DFT results

An O atom (in C2H4O; bonded to C, and to Si of the surface; accepting an H bond from O) of reacted MeCHO (inserted into a surface Si-O bond) on non-crystalline SiO<sub>2</sub> carrying 4.1 OH per nm² of surface (coverage 0.69 per nm²) was studied in r2SCAN+rVV10 (remark: one small patch, and a learned potential made the glass; the surface is metastable, as it has a lower form; other products may be lower), where its O-C bond distance equals 1.43 Å, its O(adsorbate)-Si(surface) bond distance equals 1.64 Å, its H-bond distance as acceptor, measured to the H on the donor O equals 1.82 Å and its height relative to the topmost heavy atom of the surface before adsorption equals -1.0 Å.

An O atom (in C5O5W; bonded to C; one of 5 alike) of reacted W(CO)6 (split into C5O5W (on Cu) and CO (on Cu)) on pristine copper (111) substrate (coverage 1.14 per nm²) was studied in r2SCAN+rVV10 (remark: other products may be lower), where its O-C bond distance equals 1.15 Å and its height relative to the topmost heavy atom of the surface before adsorption equals 5.5 Å.

An O atom (in C5O5W; bonded to C, and to 2 W of the surface) of reacted W(CO)6 (split into C5O5W (on W) and CO (on W)) on bare W(110) (coverage 0.88 per nm²) was studied in r2SCAN+rVV10 (remark: other products may be lower), where its O-C bond distance equals 1.38 Å, its minimum O–W bond distance to the substrate equals 2.11 Å, its maximum bond length r<sub>max</sub>(O–W_surf) equals 2.26 Å and its height relative to the topmost heavy atom of the surface before adsorption equals 1.7 Å.

An O atom (bonded to C, and to Al of the surface) of intact adsorbed HCOOH on clean (0001)-oriented α-Al<sub>2</sub>O<sub>3</sub> surface (coverage 0.73 per nm²) was studied in r2SCAN+rVV10 (remark: at best metastable, as a reacted form is lower), where its O-C bond distance equals 1.23 Å, its O(adsorbate)-Al(surface) bond distance equals 1.90 Å and its height relative to the topmost heavy atom of the surface before adsorption equals 2.2 Å.

An O atom (bonded to C, and to Hf of the surface) of intact adsorbed acetic acid on (-111)-oriented monoclinic HfO<sub>2</sub> after surface hydroxylation (2.3 × 10¹⁴ terminal and 2.3 × 10¹⁴ bridging OH groups/cm²) (coverage 0.76 per nm²) was studied in r2SCAN+rVV10 (remark: at best metastable, as a reacted form is lower), where its O-C bond distance equals 1.25 Å, its O(adsorbate)-Hf(surface) bond distance equals 2.18 Å and its height relative to the topmost heavy atom of the surface before adsorption equals 0.4 Å.

Within r2SCAN+rVV10, an O atom (bonded to C) of gaseous carbonyl fluoride (COF2) (isolated molecule) is found to have an O-C bond distance of 1.17 Å.

Within r2SCAN+rVV10, an O atom (in C5MoO5; bonded to C, and to Ru of the surface; one of 2 alike) of reacted Mo(CO)6 (split into C5MoO5 (on Al and Ru) and CO (on Al and Ru)) on bare RuAl (110) substrate (coverage 1.00 per nm²) (remark: other products may be lower) is found to have an O-C bond distance of 1.24 Å, an O(adsorbate)-Ru(surface) bond distance of 2.14 Å and a height relative to the topmost heavy atom of the surface before adsorption of 2.1 Å.

An O atom (in CO; bonded to C) of reacted COS (split into CO (on Co) and S (on Co and Si)) on Si-terminated bare CoSi<sub>2</sub>(111) surface (outermost trilayer Si-Co-Si) (coverage 0.91 per nm²) was studied in r2SCAN+rVV10 (remark: other products may be lower), where its O-C bond distance equals 1.15 Å and its height relative to the topmost heavy atom of the surface before adsorption equals 2.6 Å.

An O atom (bonded to C, and to Ru of the surface; one of 2 alike) of intact adsorbed CO2 on bare Ru(0001) (coverage 0.99 per nm²) was studied in r2SCAN+rVV10, where its O-C bond distance equals 1.29 Å, its O(adsorbate)-Ru(surface) bond distance equals 2.12 Å and its height relative to the topmost heavy atom of the surface before adsorption equals 2.0 Å.

Within r2SCAN+rVV10, an O atom (in CHO2; bonded to C, and to Si of the surface) of reacted HCOOH (split into CHO2 (on Si) and H (on Si)) on clean Si(100)-p(2×2) surface with asymmetric dimers (coverage 0.85 per nm²) (remark: other products may be lower) is found to have an O-C bond distance of 1.33 Å, an O(adsorbate)-Si(surface) bond distance of 1.72 Å and a height relative to the topmost heavy atom of the surface before adsorption of 1.3 Å.

Within r2SCAN+rVV10, an O atom (bonded to C, and to Ti of the surface) of intact adsorbed MeCHO on bare TiN (100) substrate (coverage 0.86 per nm²) is found to have an O-C bond distance of 1.43 Å, an O(adsorbate)-Ti(surface) bond distance of 1.83 Å and a height relative to the topmost heavy atom of the surface before adsorption of 1.9 Å.

Within r2SCAN+rVV10, an O atom (bonded to C and Ge; one of 4 alike) of gaseous tetramethoxygermane (Ge(OMe)4) (isolated molecule) is found to have an O-C bond distance of 1.43 Å and an O-Ge bond distance of 1.75 Å.

Within r2SCAN+rVV10, an O atom (bonded to C, and to Zr of the surface; accepting an H bond from O) of intact adsorbed HCOOH on ZrO<sub>2</sub>(-111) (monoclinic, hydroxylated, bridging OH at 4.5 nm⁻²) (coverage 0.75 per nm²) (remark: at best metastable, as a reacted form is lower; a bond of the surface opens) is found to have an O-C bond distance of 1.34 Å, an O(adsorbate)-Zr(surface) bond distance of 2.13 Å, a H-bond distance as acceptor, measured to the H on the donor O of 1.92 Å and a height relative to the topmost heavy atom of the surface before adsorption of 0.7 Å.

Within PBEsol at r2SCAN's lattice, Ga on Si's site next to interstitial O in 4H-SiC (P63mc) (4H polytype, charge +1, Cs symmetry) is found to have a bond length r(O–C) in the defect centre of 1.312 Å.

Within r2SCAN+rVV10, an O atom (in CO; bonded to C) of reacted tricarbonyl(1,3-cyclohexadiene)ruthenium (split into C8H8O2Ru (on Mo and O) and CO (on Mo)) on Mo(110), with half a layer of O in threefold hollows (2×1) (coverage 0.89 per nm²) (remark: other products may be lower) is found to have an O-C bond distance of 1.17 Å and a height relative to the topmost heavy atom of the surface before adsorption of 1.7 Å.

Within r2SCAN+rVV10, an O atom (bonded to C, and to Si and Ti of the surface) of intact adsorbed EtCOOH on pristine (001) facet of C54-type TiSi<sub>2</sub> (coverage 0.64 per nm²) (remark: the thin slab distorts; the surface is metastable, as it has a lower form; a bond of the surface opens) is found to have an O-C bond distance of 1.42 Å, an O(adsorbate)-Si(surface) bond distance of 1.82 Å, an O(adsorbate)-Ti(surface) bond distance of 2.32 Å and a height relative to the topmost heavy atom of the surface before adsorption of 1.5 Å.

Within r2SCAN+rVV10, an O atom (in C8H10O2Ru; bonded to C; one of 2 alike) of the adsorbed product of the step Ru(dmbd)(CO)3 → Ru(dmbd)(CO)2* + CO* (dmbd = 2,3-dimethylbutadiene) on pristine aluminum (111) substrate (coverage 0.91 per nm²) (remark: the product may have lower forms) is found to have an O-C bond distance of 1.16 Å and a height relative to the topmost heavy atom of the surface before adsorption of 3.2 Å.

Within r2SCAN+rVV10, an O atom (in C9H21O3Ti; bonded to C and Ti; accepting an H bond from O; one of 3 alike) of the adsorbed product of the step O-H* + Ti(OiPr)4 → O-Ti(OiPr)3* + iPrOH on hydroxylated anatase TiO2(001), with 4.7 terminal OH per nm² (coverage 0.78 per nm²) (remark: the real surface's full reconstruction is left out; the product may have lower forms) is found to have an O-C bond distance of 1.44 Å, an O-Ti bond distance of 1.89 Å, a H-bond distance as acceptor, measured to the H on the donor O of 1.52 Å and a height relative to the topmost heavy atom of the surface before adsorption of 1.5 Å.

An O atom (in C5O5W; bonded to C, and to Al of the surface) of reacted W(CO)6 (split into C5O5W (on Al and Ni) and CO (on Ni)) on bare NiAl (110) substrate (coverage 1.08 per nm²) was studied in r2SCAN+rVV10 (remark: other products may be lower), where its O-C bond distance equals 1.23 Å, its O(adsorbate)-Al(surface) bond distance equals 1.97 Å and its height relative to the topmost heavy atom of the surface before adsorption equals 2.0 Å.

Within r2SCAN+rVV10, an O atom (bonded to C and In; one of 6 alike) of gaseous tris(acetylacetonato)indium (In(acac)3) (isolated molecule) is found to have an O-C bond distance of 1.27 Å and an O-In bond distance of 2.14 Å.

An O atom (bonded to C and Ti; accepting an H bond from N; one of 4 alike) of intact adsorbed Ti(OiPr)4 on β-Si<sub>3</sub>N<sub>4</sub>(0001) (6.0 NH<sub>2</sub>/nm², 6.0 NH/nm²) (coverage 0.67 per nm²) was studied in r2SCAN+rVV10, where its O-C bond distance equals 1.42 Å, its O-Ti bond distance equals 1.85 Å, its H-bond distance as acceptor, measured to the H on the donor N equals 2.05 Å and its height relative to the topmost heavy atom of the surface before adsorption equals 1.8 Å.

Within r2SCAN+rVV10, an O atom (bonded to C) of intact adsorbed CO on non-crystalline InGaZnO<sub>4</sub> carrying 6.9 OH per nm² of surface (coverage 0.86 per nm²) (remark: one small patch, and a learned potential made the glass; the surface is metastable, as it has a lower form; at best metastable, as a reacted form is lower; a bond of the surface opens) is found to have an O-C bond distance of 1.20 Å and a height relative to the topmost heavy atom of the surface before adsorption of -0.4 Å.

Within r2SCAN+rVV10, an O atom (in C8H10O2Ru; bonded to C, and to 3 Ta of the surface; one of 2 alike) of the adsorbed product of the step Ru(dmbd)(CO)3 → Ru(dmbd)(CO)2* + CO* (dmbd = 2,3-dimethylbutadiene) on pristine tantalum (110) substrate (coverage 0.81 per nm²) (remark: the product may have lower forms) is found to have an O-C bond distance of 1.39 Å, a minimum O–Ta bond distance to the substrate of 2.23 Å, a maximum bond length r<sub>max</sub>(O–Ta_surf) of 2.29 Å and a height relative to the topmost heavy atom of the surface before adsorption of 1.4 Å.

An O atom (bonded to C, and to Ta of the surface) of intact adsorbed HCOOH on bare cubic TaN(100), distorted (coverage 0.65 per nm²) was studied in r2SCAN+rVV10 (remark: the thin slab distorts; the surface is metastable, as it has a lower form; at best metastable, as a reacted form is lower), where its O-C bond distance equals 1.33 Å, its O(adsorbate)-Ta(surface) bond distance equals 2.09 Å and its height relative to the topmost heavy atom of the surface before adsorption equals 1.5 Å.